Computed values

MgGeNSb (P3m1), Geᵢ× defect, 36-atom supercell, referenced to the pure elements by GGA-PBE (remark: doubtful: it includes the strain energy of another functional's geometry) -> formation energy 1.7 eV
ZrCoNiSi₂ (I4̄m2), Ta_Zr defect, site fraction 1/5 by GGA-PBE (remark: doubtful) -> net spin magnetisation per cell 2.373 μ_B